First-principles data

[harmonic transition-state theory on RPBE//rev-vdW-DF2] reaction SiH2Cl2* → SiH2Cl* + Cl* on Ni-terminated δ-Ni2Si(100) (axes b < a < c) precovered with 5.7 Cl per nm², periodic surface cell of 1.05 square nanometres (remark: the barrier may be too high, as the path starts above the reactants' lowest state): log10 of the backward rate constant in s⁻¹ (300 °C, per site at unit coverages) = 5.3, log10 of the reaction probability per collision from the gas (300 °C, if the layer doesn't block it) = -11.6
[harmonic transition-state theory on optB88-vdW//rev-vdW-DF2] the reaction Ru(cyclo[CCHCHCHCHCH])* → Ru* + cyclo[CCHCHCHCHCH]* on Al/Ru-terminated RuAl(110) (remark: the same calculation in rev-vdW-DF2 missed its lab check on barriers; the saddle has no imaginary mode on a rigid slab): log10 of the backward rate constant in s⁻¹ (300 °C, per site at unit coverages) = 9.0
[harmonic transition-state theory on r²SCAN+rVV10//rev-vdW-DF2] the reaction SiH2Br* → SiHBr* + H* on Sc/Si-terminated ScSi(010) (axes c < a < b) (remark: the same calculation in rev-vdW-DF2 missed its lab check on barriers; the saddle has no imaginary mode on a rigid slab; a lower minimum than the products' lies just after the saddle): log10 of the backward rate constant in s⁻¹ (300 °C, per site at unit coverages) = 12.6
[harmonic transition-state theory on RPBE//rev-vdW-DF2] decomposition of surface-bound HCOOH to surface-bound HCOO and H on Ir(111) with 2.9 coadsorbed CH2CHCH2 per nm², periodic surface cell of 1.03 square nanometres: log10 of the backward rate constant in s⁻¹ (300 °C, per site at unit coverages) = 10.0
[harmonic transition-state theory on RPBE//rev-vdW-DF2] CH2C(CH)NH* dissociating to CH2C(CH)N* + H* on Al/Cu-terminated θ-CuAl2(101): log10 of the backward rate constant in s⁻¹ (300 °C, per site at unit coverages) = 0.7
[harmonic transition-state theory on r²SCAN+rVV10//rev-vdW-DF2] *BHBr2 → *BBr2 + *H over W(110) (remark: the same calculation in rev-vdW-DF2 missed its lab check on barriers): log10 of the backward rate constant in s⁻¹ (300 °C, per site at unit coverages) = 7.6
[harmonic transition-state theory on RPBE//rev-vdW-DF2] surface reaction SiCl2F2(a) → SiCl2F(a) + F(a) on the Si termination of HfSi(210) (unit cell axes b < c < a) (remark: DFT didn't follow the whole path): log10 of the backward rate constant in s⁻¹ (300 °C, per site at unit coverages) = -4.0, log10 of the reaction probability per collision from the gas (300 °C) = -9.7
[harmonic transition-state theory on rev-vdW-DF2] reaction IrF* → Ir* + F* on Al/Ir-terminated IrAl(110) precovered with 15.6 Al per nm², periodic surface cell of 1.02 square nanometres (remark: this method missed its lab check on clean surfaces' barriers; the surface itself rearranges; no saddle, as the path falls straight to the products): log10 of the backward rate constant in s⁻¹ (300 °C, per site at unit coverages) = 3.9
[harmonic transition-state theory on r²SCAN+rVV10//rev-vdW-DF2] the reaction Ru(CH3CH)Cp(CO)2* → RuCp(CO)2* + CH3CH* on Ru(10-11) (remark: the same calculation in rev-vdW-DF2 missed its lab check on barriers; a lower path, on which other bonds change too, may exist): log10 of the backward rate constant in s⁻¹ (300 °C, per site at unit coverages) = 5.3
[harmonic transition-state theory on rev-vdW-DF2] reaction Cu(hfac)(cod)* + H* → Cu(cod)* + Hhfac* on Al/Cu-terminated η2-CuAl(001) (axes b < c < a), Hhfac: hexafluoroacetylacetone (enol), cod: 1,5-cyclooctadiene, hfac: hexafluoroacetylacetonate (remark: this method missed its lab check on barriers; a lower path, on which other bonds change too, may exist; the path's real top is probably higher; probably too high; only an estimate, as no saddle converged): log10 of the backward rate constant in s⁻¹ (300 °C, per site at unit coverages) = -0.3
[harmonic transition-state theory on RPBE//rev-vdW-DF2] bond-breaking step that turns adsorbed CH3CH2CH3 into adsorbed CH3CH2CH2 plus hydrogen adatom on Co/Si-terminated CoSi2(110): log10 of the backward rate constant in s⁻¹ (300 °C, per site at unit coverages) = 6.6, log10 of the reaction probability per collision from the gas (300 °C) = -14.5
[harmonic transition-state theory on optB88-vdW//rev-vdW-DF2] Langmuir–Hinshelwood step Al(CH3)3I* + MoO2I* → Al(CH3)2I* + MoO2(CH3)I* on Mo(111) (remark: the same calculation in rev-vdW-DF2 missed its lab check on barriers; the path may rise further; only an estimate, as no saddle converged): log10 of the backward rate constant in s⁻¹ (300 °C, per site at unit coverages) = -5.4
[harmonic transition-state theory on RPBE//rev-vdW-DF2] Al(acac)I2(a) → AlI2(a) + acac(a) on Al-terminated NiAl(100), acac: acetylacetonate (remark: an adsorbate has partly split; a lower path, on which other bonds change too, may exist; only an estimate, as no saddle converged): log10 of the backward rate constant in s⁻¹ (300 °C, per site at unit coverages) = 7.0
[harmonic transition-state theory on optB88-vdW//rev-vdW-DF2] bond scission step SiH2I2* → SiH2I* + I* on the Co/Si-terminated (100) facet of CoSi at an initial coverage of 8.5 Cl* per nm², periodic surface cell of 1.17 square nanometres (remark: the same calculation in rev-vdW-DF2 missed its lab check on clean surfaces' barriers; the surface itself rearranges; the layer rearranges into a higher form than its reference, and a lower one may exist; the saddle has no imaginary mode on a rigid slab; the barrier may be too low, as DFT didn't follow the whole path): log10 of the backward rate constant in s⁻¹ (300 °C, per site at unit coverages) = 4.0
[harmonic transition-state theory on r²SCAN+rVV10//rev-vdW-DF2] the reaction SiH2Cl2* → SiHCl2* + H* on Si-terminated TaSi2(10-12) precovered with 6.5 I per nm², 1.53 nm² cell (remark: the same calculation in rev-vdW-DF2 missed its lab check on clean surfaces' barriers; the surface itself rearranges; the layer rearranges into a higher form than its reference, and a lower one may exist; an adsorbed state may be short-lived; the barrier may be too high, as the path starts above the reactants' lowest state; the search may have missed a lower arrangement of the layer): log10 of the backward rate constant in s⁻¹ (300 °C, per site at unit coverages) = -6.0
[harmonic transition-state theory on RPBE//rev-vdW-DF2] SiH4(ads) → SiH3(ads) + H(ads) over EtCp-precovered (1.9 per nm²) Ni/Si-terminated NiSi(111), periodic surface cell of 1.54 square nanometres (remark: the saddle has no imaginary mode on a rigid slab): log10 of the backward rate constant in s⁻¹ (300 °C, per site at unit coverages) = -0.6, log10 of the reaction probability per collision from the gas (300 °C, if the layer doesn't block it) = -7.1